Task: estimate the r²SCAN result for the ScSeS(001) surface in No. 12 (film thickness 10.1 Å).
Answer: computed smallest direct gap 1.447 eV

Q: What does HSE06 give for the (101) face of Sr3Al2O6 (tristrontium aluminate) in No. 139 (film thickness 3.7 Å)?
A: The computed smallest direct gap is 4.231 eV.
In experiments on bulk Sr3Al2O6 (Pa-3), the band gap is 6.3 eV.

Q: What does HSE06 give for the InB4Sb5(100) surface in No. 44 (film thickness 3.7 Å)?
A: The computed smallest direct gap is 1.609 eV.

Task: estimate the r²SCAN result for a freestanding sheet of InGaSe2 in No. 25 (thickness of 2 layers).
Answer: computed smallest direct gap 1.723 eV

Task: estimate the LDA result for a (100) film of Ba2MgAsSb (about 10 Å thick (on the ordered crystal's own axes)).
Answer: computed smallest direct gap 0.690 eV

Q: What does PBEsol give for the (010) surface of Pb3SSe2 in C2/c (19.2 Å film) (remark: doubtful: the gap is so narrow that the bands may be crossed or inverted)?
A: The computed smallest direct gap is 0.068 eV.

Task: estimate the HSE06 result for the (110) surface of Cs2AgGaCl6 in Fm-3m (14.3 Å film).
Answer: computed smallest direct gap 2.940 eV

Q: What does HISS give for the (010) face of CaTiF6 (calcium fluorotitanate) in No. 12 (film thickness 11.6 Å)?
A: The computed smallest direct gap is 7.069 eV.

Q: What does HSEsol give for a freestanding sheet of Sn2SSe3 in No. 31 (1 layer thick)?
A: The computed smallest direct gap is 1.659 eV.

Q: What does HISS+SOC give for the RaAgSF(100) surface in No. 129 (film thickness 4.3 Å)?
A: The computed smallest direct gap is 2.294 eV.

Task: estimate the HSE12 result for the β-platinic oxide(110) surface in No. 58 (film thickness 6.4 Å).
Answer: computed smallest direct gap 1.066 eV

Q: What does r²SCAN give for the (010) surface of SrSO3 in P21/m (10.5 Å film)?
A: The computed smallest direct gap is 4.536 eV.